Computed values

a Ga dangling bond (backed by three N) near the interface of SiO2 on the polar faces of Al0.25Ga0.75N, 0.6 Å into the Al0.25Ga0.75N from interface 1, the metal face, (0001), of Al0.25Ga0.75N against SiO2, total charge 0, reaction: among the atoms of Ga-Cl + H2O, a step that breaks Al-Cl and forms Al-O; hybrid DFT (HSE06) (remark: one path at one site in one model; not checked against measurements); energy of the final state relative to the neutral passivated site alone and H2O in the gas -1.31 eV